Computed values

We ran r2SCAN on Ni5Ge in Cmme (no spin) and found that its lattice parameter a is 5.018 angstrom, its lattice constant b is 6.814 angstrom, its c is 7.600 angstrom, its volumetric mass density is 9.357 g/cm³ and its average nearest-neighbor distance ⟨dNN⟩ is 2.460 angstrom.
When MoNi₅Si₆ (molybdenum nickel silicide) in P4mm is calculated with WC, the mean atomic volume is 12 A^3/atom.
When INiO₆Rb in P312 (same cell size and shape as KNiO₆I) is calculated with TASK, the computed lowest direct bandgap is 1.682 eV.
We ran HSE06+BSE on FeGaO3 in P63/mmc and found that its lowest direct exciton binding energy is 0.444 eV, its optical gap (lowest bright exciton) is 3.252 eV, its R at 589 nm is 15.18 % and its index of refraction at 589 nm is 2.276.
We ran PBEsol+DMFT on Fe2CoPt3 in Cmmm and found that its maximum long-time d-shell magnetic moment in the paramagnetic phase is 2.746 μB and its instantaneous d-shell moment (maximum over sites) is 2.927 μB.
We ran r2SCAN on YIn₂Ga₂N₅ (yttrium indium gallium nitride) in Immm and found that its conduction-band effective mass is 0.13 m_0.
When Ag₂SSe₃SiZn in Cm (biaxial ε∥ = -2.4%, (001) plane) is calculated with GW (G0W0@r²SCAN), the computed band-gap energy is 2.0 eV.
We ran PBEsol on CaGePd₂Si in P4/nmm and found that its computed band-gap energy is 0.0 eV.
When Al₆As₅BP₂ in Imm2 (biaxial ε∥ = -0.5%, (001) plane) is calculated with PBEsol, the conduction-band effective mass is 0.36 m_0.
We ran MACE-MPA-0 (machine-learned potential) on Ta3NbRu2 in P1 and found that its mean atomic volume is 17 A^3/atom.
When BeHgPbSe4 in Ama2 is calculated with r2SCAN, the near-Fermi-level density of states (DOS, window half-width ≈ 0.4 eV) is 0.328 states/eV per atom and the energy relative to the I4̄ ordering is 42.99 meV atom⁻¹.
We ran r2SCAN on ScTi3Bi2P2 in P-3m1 (P3m1 order with 2% unlike pairs) (remark: doubtful: a label or description may not fit the structure that was computed) and found that its ΔEf is -0.9 eV per atom.